Simulation summary

Task: estimate the r2SCAN result for tetragonal V4Zn5 [I4/mmm].
Answer: DOS near E_F (about ±0.2 eV) 0.657 states/eV per atom

Q: What does PBE give for Ti3Mn12Sn [Cm]?
A: The ΔE_f is 0.04 eV/atom.